{"formula": "Sc2CeCs3S6", "sg": "C2/m", "xc": "r²SCAN+rVV10 shifted to the HSE06 gap", "computed absorption threshold measured from the band-gap energy [eV]": 0.08, "photon energy at which the direct absorption coefficient reaches 10 μm⁻¹ [eV]": 5.05, "direct contribution to the absorption coefficient at 589 nm [per μm]": 0.00, "ideal solar cell efficiency for a 0.5 μm thick absorber with direct absorption only [%]": 7.9}
{"formula": "SnLa2As4", "sg": "P-4m2", "xc": "r²SCAN+rVV10", "La-5d N(E_F) per eV per La atom": 0.21, "La-4f N(E_F) per eV per La atom": 0.055, "Sn-5s N(E_F) per eV per Sn atom": 0.17, "Sn-5p N(E_F) per eV per Sn atom": 0.091, "As-4s N(E_F) per eV per As atom": 0.022, "As-4p N(E_F) per eV per As atom": 0.20}
{"formula": "NaTl2InCl6", "sg": "I4/m", "xc": "r²SCAN+rVV10", "3p-projected electron count per Cl site in the occupied bands": 5.5, "centre of gravity of the occupied Cl 3p states with respect to the top of the valence band [eV]": -1.38}
{"formula": "IrY6Se3S2", "sg": "C2/m", "xc": "r2SCAN meta-GGA", "CIE L*": 59, "a* value": 6, "color parameter b*": 7, "colour coordinate C* (CIELAB)": 9}